{"formula": "NiCr2GeO6", "sg": "Pnma", "xc": "r2SCAN+U", "crystallographic density D_x [g/cm³]": 5.22, "energy above the lowest-energy combination of other phases [meV per atom]": 108}
{"formula": "W2MnB4", "sg": "Immm", "xc": "DFT-r2SCAN", "crystallographic density D_x [g/cm³]": 11.65, "energy above the lowest-energy combination of other phases [meV per atom]": 106, "E_coh per atom [eV atom⁻¹]": 6.57, "density of states at the Fermi level [per eV per atom]": 0.32}
{"formula": "MnWSiS6", "sg": "P1", "xc": "r2SCAN+rVV10", "crystallographic density D_x [g/cm³]": 4.63, "energy above the lowest-energy combination of other phases [meV per atom]": 151, "E_coh per atom [eV atom⁻¹]": 4.58, "density of states at the Fermi level [per eV per atom]": 0.12}
{"formula": "Ag2PdAl", "sg": "No. 10", "xc": "DFT-r2SCAN", "crystallographic density D_x [g/cm³]": 9.19, "energy above the lowest-energy combination of other phases [meV per atom]": 59, "E_coh per atom [eV atom⁻¹]": 3.76, "density of states at the Fermi level [per eV per atom]": 0.28}
{"formula": "ZnWSiN4", "sg": "No. 63", "xc": "DFT-r2SCAN", "crystallographic density D_x [g/cm³]": 7.57, "E_coh per atom [eV atom⁻¹]": 5.20, "density of states at the Fermi level [per eV per atom]": 0.118}
{"formula": "Sr2MoO5", "sg": "No. 62", "xc": "DFT-r2SCAN", "crystallographic density D_x [g/cm³]": 4.81, "energy above the lowest-energy combination of other phases [meV per atom]": 69, "E_coh per atom [eV atom⁻¹]": 5.69}
{"formula": "Fe2NbSb", "sg": "No. 225", "xc": "r2SCAN+rVV10", "crystallographic density D_x [g/cm³]": 9.32, "energy above the lowest-energy combination of other phases [meV per atom]": 248, "E_coh per atom [eV atom⁻¹]": 4.81, "density of states at the Fermi level [per eV per atom]": 0.49}
{"formula": "Ti4MnInGa2", "sg": "P4/mmm", "xc": "DFT-r2SCAN", "crystallographic density D_x [g/cm³]": 6.24, "energy above the lowest-energy combination of other phases [meV per atom]": 61, "E_coh per atom [eV atom⁻¹]": 4.10, "density of states at the Fermi level [per eV per atom]": 0.67}
{"formula": "CsPbVSe4", "sg": "No. 19", "xc": "r2SCAN+rVV10", "crystallographic density D_x [g/cm³]": 5.23, "energy above the lowest-energy combination of other phases [meV per atom]": 2, "E_coh per atom [eV atom⁻¹]": 3.73}
{"formula": "CoGeMo2Se6", "sg": "No. 6", "xc": "r2SCAN+rVV10", "crystallographic density D_x [g/cm³]": 6.60, "energy above the lowest-energy combination of other phases [meV per atom]": 65, "E_coh per atom [eV atom⁻¹]": 4.25, "density of states at the Fermi level [per eV per atom]": 0.10}
{"formula": "Sr2FeCo2NiP4", "sg": "No. 115", "xc": "DFT-r2SCAN", "crystallographic density D_x [g/cm³]": 5.25, "energy above the lowest-energy combination of other phases [meV per atom]": -8, "E_coh per atom [eV atom⁻¹]": 4.44, "density of states at the Fermi level [per eV per atom]": 0.39}
{"formula": "ZnAl4As4Se", "sg": "No. 160", "xc": "r2SCAN+rVV10", "crystallographic density D_x [g/cm³]": 4.04, "energy above the lowest-energy combination of other phases [meV per atom]": 3, "E_coh per atom [eV atom⁻¹]": 3.81}
{"formula": "MoAgSi2", "sg": "No. 59", "xc": "DFT-r2SCAN", "crystallographic density D_x [g/cm³]": 7.03, "energy above the lowest-energy combination of other phases [meV per atom]": 255, "E_coh per atom [eV atom⁻¹]": 4.56, "density of states at the Fermi level [per eV per atom]": 0.33}
{"formula": "BiMnO3", "sg": "No. 15", "xc": "r2SCAN+U", "crystallographic density D_x [g/cm³]": 8.30, "energy above the lowest-energy combination of other phases [meV per atom]": 23, "experimental value": "BiMnO3 (perovskite): density 8.43 g/cm³ (from unit-cell volume)"}
{"formula": "Mn4HTe2Br3", "sg": "P2221", "xc": "r2SCAN+rVV10", "crystallographic density D_x [g/cm³]": 4.59, "energy above the lowest-energy combination of other phases [meV per atom]": 89, "E_coh per atom [eV atom⁻¹]": 3.26}
{"formula": "W2P5", "sg": "Pnma", "case": "no spin", "xc": "r2SCAN+rVV10", "crystallographic density D_x [g/cm³]": 8.31, "E_coh per atom [eV atom⁻¹]": 5.19, "density of states at the Fermi level [per eV per atom]": 0.372}
{"formula": "CuAu5Se3", "sg": "No. 11", "xc": "r2SCAN+rVV10", "crystallographic density D_x [g/cm³]": 11.50, "energy above the lowest-energy combination of other phases [meV per atom]": 40, "E_coh per atom [eV atom⁻¹]": 3.52, "density of states at the Fermi level [per eV per atom]": 0.15}
{"formula": "KMo3Si2O9", "sg": "No. 40", "xc": "DFT-r2SCAN", "crystallographic density D_x [g/cm³]": 4.55, "energy above the lowest-energy combination of other phases [meV per atom]": 72, "E_coh per atom [eV atom⁻¹]": 5.84}
{"formula": "CrSeAt", "sg": "No. 59", "xc": "r2SCAN+rVV10", "crystallographic density D_x [g/cm³]": 6.58, "energy above the lowest-energy combination of other phases [meV per atom]": 15}
{"formula": "NiCuSi2", "sg": "No. 164", "xc": "DFT-r2SCAN", "crystallographic density D_x [g/cm³]": 5.58, "energy above the lowest-energy combination of other phases [meV per atom]": 125, "E_coh per atom [eV atom⁻¹]": 4.63, "density of states at the Fermi level [per eV per atom]": 0.33}
{"formula": "cubic BaSnO3", "sg": "No. 221", "xc": "DFT-r2SCAN", "crystallographic density D_x [g/cm³]": 7.16, "E_coh per atom [eV atom⁻¹]": 5.23, "experimental value": "density 7.24 g/cm³"}
{"formula": "MgSc2S4", "sg": "Imma", "xc": "DFT-r2SCAN", "crystallographic density D_x [g/cm³]": 2.84, "E_coh per atom [eV atom⁻¹]": 5.10}
{"formula": "Mn2Sc2S5", "sg": "No. 12", "xc": "r2SCAN+rVV10", "crystallographic density D_x [g/cm³]": 3.44, "E_coh per atom [eV atom⁻¹]": 5.09}
{"formula": "Sc4ZrN2", "sg": "No. 194", "xc": "DFT-r2SCAN", "crystallographic density D_x [g/cm³]": 4.21, "energy above the lowest-energy combination of other phases [meV per atom]": 20, "E_coh per atom [eV atom⁻¹]": 5.72, "density of states at the Fermi level [per eV per atom]": 0.46}